Simulation summary

| formula | space group | system | theory | result |
|---|---|---|---|---|
| In2Si2O7 | C2/m | gap: HSE06, wavelength: 589, thickness: 500 | r²SCAN | computed Kane energy of the transition across the least direct gap 1.10 eV |
| Cs2MnVF6 | Pmma, no. 51 | - | r²SCAN+U | density 4.30 g/cm³; energy above competing phases 45 meV/atom |
| PaRuSbAs | P4/nmm, no. 129 | - | PBE | computed band gap 0.00 eV |
| KNi3TeO8 | R-3, no. 148 | - | r²SCAN+U | formation energy -1.18 eV/atom |
| MnNbBr6 | R-3, no. 148 | - | r²SCAN+U+rVV10 | volume 27.4 Å³/atom |
| LuNiGa2 | Cmcm, no. 63 | - | r²SCAN | magnetic moment 0.00 μB/atom |
| Ti3NbO8 | P2/m, no. 10 | - | r²SCAN | volume 10.8 Å³/atom |
| Mn3Zn2Al | P-3m1, no. 164 | - | r²SCAN | magnetic moment 0.54 μB/atom |
| LuNbO4 | I41/amd | - | r²SCAN | volume 14.0 Å³/atom |
| CuCoF6 | C2 | double counting: fixed, kelvin: 600 | PBEsol+DMFT at 600 K with a fixed double counting, paramagnetic | paramagnet's largest lasting local moment along one axis by DMFT 3.5 μB; largest instantaneous local moment along one axis by DMFT 3.56 μB |
| LuY2O4Br | R-3m, no. 166 | - | HSE06 | computed least direct gap 4.67 eV; density 6.34 g/cm³; energy above competing phases 118 meV/atom |
| Cs2PbZnF6 | Fm-3m | - | an optimally tuned hybrid (PBE-based, with a spin-orbit correction) | computed excess of the least direct gap over the band gap, by the optimally tuned hybrid 0.59 eV |
| Tl2PbTe2 | R-3m | - | r²SCAN+rVV10 | computed band gap 0.43 eV |
| YScF6 | Imma, no. 74 | - | PBE | formation energy -4.01 eV/atom |
| TlPO4 | Cmcm, no. 63 | - | r²SCAN with spin-orbit coupling | spin splitting at the valence edge in r2SCAN 0.000 meV; Rashba coefficient of the valence edge in r2SCAN 0.00 eV Å; spin splitting at the conduction edge in r2SCAN 0.000 meV; Rashba coefficient of the conduction edge in r2SCAN 0.00 eV Å; valley splitting of the valence edge in r2SCAN 0.000 meV |
| KUTaO6 | Cmme, no. 67 | - | r²SCAN | volume 21.3 Å³/atom |
| TiW2O6 | P42/mnm | - | PBEsol | volume 10.8 Å³/atom |
| Ge2AsTe2 | R-3m, no. 166 | - | r²SCAN+rVV10 | volume 26.3 Å³/atom |
| ScMnNiSb2 | I212121, no. 24 | - | r²SCAN | formation energy -0.57 eV/atom |
| ScWF6 | P4/m | - | r²SCAN with spin-orbit coupling, self-consistent | self-consistent anisotropy constant K in r2SCAN 0.51 MJ/m³; self-consistent anisotropy energy per magnetic atom in r2SCAN 0.418 meV |
| YCuMgS3 | Cmcm, no. 63 | - | HSE06 | volume 18.1 Å³/atom |
| PtPb2 | Pnnm, no. 58 | - | r²SCAN | bulk modulus 67 GPa |
| Ta4Co5As5 | I-4, no. 82 | - | mBJ | computed excess of the least direct gap over the band gap in mBJ 0.03 eV |
| ordered LiBa2.5Ca0.5N | Amm2, no. 38 | - | r²SCAN | density 3.30 g/cm³; energy above competing phases 34 meV/atom; cohesive energy 2.89 eV/atom; states at Fermi level 0.65 per eV per atom |